Computed values

* interstitial Ir in amorphous Zr$_{2}$Al$_{2}$O$_{7}$, electron chemical potential at midgap: DD-PBE0 on r²SCAN geometries (remark: not checked against measurements; a learned potential made the glass) equilibrium charge state 1 e